Simulation summary

- InGa2AlSb4 in R3m, -1.5% biaxial strain in the (0001) plane: PBEsol theoretical energy gap 0.00 eV
- Ba2TiSnO6 in P4/mmm, +3% uniaxial strain along [100]: TPSS theoretical energy gap 2.36 eV
- Pb1 Ti3 in P6₃/mmc: PBEsol theoretical energy gap 0.00 eV
- Mg2 O6 Si1 Sn1 in R3, +3.6% strain along the [0001] axis, no transverse cell relaxation: PBE+D3(BJ) theoretical energy gap 3.44 eV